Computed values

Formula; Symmetry; System; Method; Remark; Result
diamond cubic Si; Fd-3m; interstitial Ni, in its lowest form at each charge; r²SCAN; -; "lowest eigenvalue of the elastic dipole tensor in charge state 0 (positive for lattice expansion) 1.9 eV; middle principal value of the elastic dipole tensor P_ij at q = 0 (positive = expands the crystal) 1.9 eV; largest principal value of the elastic dipole tensor in charge state 0 (positive for lattice expansion) 4.0 eV"
amorphous oxide with a metal composition of In:Ga:Zn = 1:1:4; -; "O atom (bonded to 1 Ga and 3 Zn; 3.76 Å from the defect) at an O vacancy (charge +2; the missing O was bonded to 1 In and 3 Zn; nearest metals In at 1.6 Å, Zn at 2.5 Å, Zn at 2.5 Å, Zn at 2.7 Å and Ga at 3.0 Å)"; LAK on r²SCAN geometries; "such values missed their lab check; a learned potential made the glass"; ¹⁷O C_Q -2.56 MHz
a-Ga2O3 with interstitial H; -; 180-atom supercell, sample 5; r²SCAN + transition-state theory; "a learned potential made the glass; the activation energy is too high, to judge by measurements"; "log D (base 10, D in cm²/s) for the +1 charge state at 100 °C -19.7; log D (base 10, D in cm²/s) for the +1 charge state at 200 °C -15.8; log D (base 10, D in cm²/s) for the +1 charge state at 300 °C -13.3; log D (base 10, D in cm²/s) for the +1 charge state at 400 °C -11.5"
(10-11) twin boundary in corundum Al2O3; -; -; r²SCAN; "not checked against measurements; a lower structure may exist"; "γ_GB 1.222 J/m2; V_exc/A 0.10 Å"
InGaZnO4 with an amorphous structure; -; "Zn atom (bonded to 4 O; to 5 O without the defect; 2.41 Å from the defect) at an O vacancy holding one H (charge +1; as H on metal; the missing O was bonded to 1 In, 1 Ga and 2 Zn; nearest metals Ga at 2.0 Å, Zn at 2.2 Å, Zn at 2.4 Å, In at 3.0 Å and Ga at 3.1 Å)"; r²SCAN; "not checked against measurements; a learned potential made the glass; without the cell's charged background, about 0.2 eV higher per unit of positive charge; with the core hole its sign may differ"; "initial-state contribution to the Zn 1s binding energy shift from the average over Zn atoms in the defect-free film -0.14 eV; initial-state zinc 1s core-electron binding energy minus that of the same atom without the defect 0.02 eV"
gas-phase reaction WCl5 + SiH4 → WHCl4 + SiH3Cl; -; -; transition-state theory on ωB97M-V//PBE0-D3(BJ); "not checked against measurements; spin-orbit coupling is treated only roughly"; "log10 k_eff (s⁻¹) per molecule at 100 Pa co-reactant pressure and 200 °C -3.8; log10 k_eff (s⁻¹) per molecule at 100 Pa co-reactant pressure and 300 °C -2.6; log10 k_eff (s⁻¹) per molecule at 100 Pa co-reactant pressure and 400 °C -1.8"
a-SiO2 with 1.4 free OH/nm²; -; top Si atom (originally bonded to 4 O) carrying 1 CH3COO (the surface has 1 H on its O atoms), 1.45 nm² surface cell; r²SCAN+rVV10; "one patch of a glass that a learned potential made; the site is in a strained three-membered ring; the surface is metastable, as it has a lower form"; "atomic charge of Si from Bader analysis 3.34 e; combined Bader charge of the ligands -0.83 e; outward shift of the Si atom -0.25 Å; shortest bond distance from the Si atom to the surface 1.60 Å; number of bonds still linking the Si atom to the surface 2"
breakup of a free Zn(SH) molecule into atomic zinc and SH⁻ on electron capture; -; -; PBE0-D3(BJ)//ωB97X-D3(BJ); not checked against measurements; minimum energy thermochemically required for the reaction at 0 K -0.87 eV